HSE06 run on Ag₄Si(110) slab in P4̄2₁c, 7.7 Å film (remark: doubtful: it includes the strain energy of another functional's geometry) finished: surface energy = 0.87 J/m²
r²SCAN+rVV10 run on SrMgPd₂(112̄0) slab in R3̄m, 9.0 Å film (remark: doubtful: it includes the strain energy of another functional's geometry) finished: surface energy = 1.05 J/m²
SOGGA run on CdIn₄As₄Se(112̄0) slab in R3m, 4.3 Å film finished: surface energy = 0.43 J/m²
HISS run on Nb₃MoCN₂(100) slab in Immm, 6.5 Å film (remark: doubtful: it includes the strain energy of another functional's geometry) finished: surface energy = 1.97 J/m²
MACE-MPA-0 (machine-learned potential) run on Fe3AlGe in R-3m, (10-11) surface, 16.8 Å film finished: surface energy = 1.64 J/m²
optB88-vdW run on TaMoN₂(112̄0) slab in P6̄m2, 7.2 Å film (remark: doubtful: it includes the strain energy of another functional's geometry) finished: surface energy = 2.86 J/m²
PET-OMat-S (machine-learned potential) run on Ti₂MoFe(110) slab in P4/mmm, 6.4 Å film finished: surface energy = 2.25 J/m²
MACE-MPA-0 (machine-learned potential) run on MgZn2S3 in I-4m2, (100) surface, 5.8 Å film finished: surface energy = 0.51 J/m²
r²SCAN+SOC run on Au₂Ag(001) slab in I4/mmm, 18.4 Å film finished: surface energy = 0.94 J/m²
r²SCAN+D4 run on Hg3Zn2Te5 in R3m, (11-20) surface, 9.0 Å film finished: surface energy = 0.25 J/m²
HSE06 run on Sr2CoCuP2 in P-6m2, (11-20) surface, 7.8 Å film (remark: doubtful: it includes the strain energy of another functional's geometry) finished: surface energy = 0.51 J/m²
HSE06 run on ScPtAgZn(110) slab in F4̄3m, 4.5 Å film (remark: doubtful: it includes the strain energy of another functional's geometry) finished: surface energy = 1.09 J/m²
vdW-DF run on CsRh₂As₂(100) slab in I4/mmm, 8.0 Å film (remark: doubtful: it includes the strain energy of another functional's geometry) finished: surface energy = 0.76 J/m²
PBEsol run on Mo₂Co₃Si₄(010) slab in Imm2, 11.6 Å film finished: surface energy = 2.55 J/m²
PBEsol run on FeTi2Si2 in P4/mbm, (100) surface, 12.0 Å film finished: surface energy = 2.60 J/m²
PBEsol run on MnPt5 in Cmmm, (010) surface, 11.7 Å film finished: surface energy = 2.06 J/m²
AM05 run on TaPt in Pmma, (110) surface, 9.5 Å film (remark: doubtful: it includes the strain energy of another functional's geometry) finished: surface energy = 2.93 J/m²
LDA run on Pb5SSe2Te2 in I4mm, (100) surface, 9.3 Å film (remark: doubtful: it includes the strain energy of another functional's geometry) finished: surface energy = 0.30 J/m²
PBEsol run on Mg₄ZrAg₅(101) slab in P4/mmm, 12.4 Å film finished: surface energy = 1.28 J/m²
SCAN+rVV10 run on Mg2SiO4 in Fddd, (001) surface, 13.5 Å film (remark: doubtful: it includes the strain energy of another functional's geometry) finished: surface energy = 1.44 J/m²
LDA run on Cu₂CdSiS₃Se(010) slab in Cm, 11.6 Å film (remark: doubtful: it includes the strain energy of another functional's geometry) finished: surface energy = 0.83 J/m²
MACE-MPA-0 (machine-learned potential) run on La3NOS2 in C2/m, (100) surface, 7.8 Å film finished: surface energy = 1.11 J/m²
MACE-MPA-0 (machine-learned potential) run on Sr₂SnO₂S₂(010) slab in C2/m, 9.5 Å film finished: surface energy = 0.73 J/m²
HSE06 run on Pt3Si in C2/m, (010) surface, 11.7 Å film (remark: doubtful: it includes the strain energy of another functional's geometry) finished: surface energy = 1.85 J/m²